formula & symmetry & method & remark & result \\
\hline
LaAgMgFeO6 & Pc & HSE06 & - & maximum absolute local magnetic moment on Fe (atomic-sphere integration) 3.24 Bohr magnetons \\
Fr2NiO2 & I4/mmm & HSE06 & - & maximum absolute local magnetic moment on Ni (atomic-sphere integration) 1.41 Bohr magnetons; maximum absolute local magnetic moment on O (atomic-sphere integration) 0.27 Bohr magnetons \\
VN$_2$F$_4$ & No. 10 & HSE06 & - & maximum absolute local magnetic moment on V (atomic-sphere integration) 0.76 Bohr magnetons \\
Mn$_3$OF$_8$ & No. 2 & HSE06 & - & maximum absolute local magnetic moment on Mn (atomic-sphere integration) 3.33 Bohr magnetons \\
A-site-ordered perovskite Mn$_4$Cu$_3$HoO$_{12}$ & - & HSE06 & 4f moments left out & maximum absolute local magnetic moment on Mn (atomic-sphere integration) 2.90 Bohr magnetons; maximum absolute local magnetic moment on Cu (atomic-sphere integration) 0.72 Bohr magnetons \\
V$_4$CaO$_9$ & No. 85 & HSE06 & - & maximum absolute local magnetic moment on V (atomic-sphere integration) 0.70 Bohr magnetons \\
MoW$_2$TlO$_8$ & No. 164 & HSE06 & - & maximum absolute local magnetic moment on Mo (atomic-sphere integration) 1.66 Bohr magnetons \\
glaucochroite (MnCaSiO$_4$) & - & HSE06 & - & maximum absolute local magnetic moment on Mn (atomic-sphere integration) 4.27 Bohr magnetons \\